Simulation summary

According to N12-SX, Ge2Ga2S5 [P-3m1] (-3.6% biaxial strain in the (0001) plane, other dimensions held) has a near-Fermi-level density of states (DOS, window half-width ≈ 0.2 eV) of 0.092 states/eV per atom.
At the GGA-PBEsol level, Mg2Sc6O [Fm-3m] (at 4.5 GPa) shows a near-Fermi-level density of states (DOS, window half-width ≈ 0.2 eV) of 1.023 states/eV per atom.
According to GGA-PBEsol, AgCo4 [No. 87] (lattice fixed to that of RhCo4) (remark: doubtful) has a near-Fermi-level density of states (DOS, window half-width ≈ 0.2 eV) of 0.927 states/eV per atom and a spin polarization near EF of -67.21 %.
According to SCAN, PtNi3Si2 [No. 187] (pressure: 4.5 GPa) has a near-Fermi-level density of states (DOS, window half-width ≈ 0.2 eV) of 0.511 states/eV per atom.